MnVP₂ (P-3m1) was studied in PW91, where its electronic density of states near the Fermi level (within about 0.2 eV) equals 0.770 states/eV per atom, its average Fermi velocity equals 2.436 10⁵ m/s, its spin polarization near the Fermi level equals -0.77 % and its highest spin magnetic moment among all atomic sites equals 1.684 μB. Within DFT-r2SCAN, SnGe₂Si₃N₈ (Pm) (+2.4% biaxial strain in the (010) plane) is found to have a static dielectric constant ε0 of 9.5.